First-principles data

r2SCAN predicts that the point defect F(i) in tetragonal RuZr5Sb2 in I4/mcm, No. 140 has an E_b of one added F atom of 5.03 eV, a volume change on inserting one F atom of 6.7 Å3 and a net cell magnetic moment change ΔM for one added F atom of 0.00 μ_B.